Simulation summary

| formula | symmetry | method | result | lab value |
|---|---|---|---|---|
| rhombohedral perovskite CsGeCl₃ | - | DFT-PBEsol | density 3.46 g/cc | CsGeCl3 (hexagonal): density = 3.15 g/cm³ (298 K) |
| ZrNbC₂ | No. 166 | DFT-r2SCAN | density 7.16 g/cc; formation energy with respect to competing phases -12 meV per atom; E_coh 7.68 eV atom⁻¹; D(E_F) 0.31 per eV per atom | - |
| TiNiCu | No. 107 | r2SCAN+rVV10 | density 7.53 g/cc; formation energy with respect to competing phases -23 meV per atom; E_coh 4.96 eV atom⁻¹; D(E_F) 0.42 per eV per atom | - |
| Li₃PdHF₂ | No. 99 | DFT-r2SCAN | density 4.29 g/cc; formation energy with respect to competing phases 77 meV per atom; E_coh 3.76 eV atom⁻¹; D(E_F) 0.08 per eV per atom | - |
| SrTiCl₆ | No. 84 | r2SCAN+rVV10 | density 2.71 g/cc; formation energy with respect to competing phases 19 meV per atom; E_coh 4.11 eV atom⁻¹ | - |
| Ca₄BiSe₂Br | No. 65 | r2SCAN+rVV10 | density 4.39 g/cc; formation energy with respect to competing phases 97 meV per atom; E_coh 4.14 eV atom⁻¹ | - |
| antiperovskite Ca₃GeN | - | r2SCAN+rVV10 | density 3.15 g/cc; formation energy with respect to competing phases -4 meV per atom; E_coh 4.00 eV atom⁻¹; D(E_F) 0.59 per eV per atom | - |
| YBi₂O₄Cl | No. 123 | DFT (LDA) | density 7.97 g/cc | - |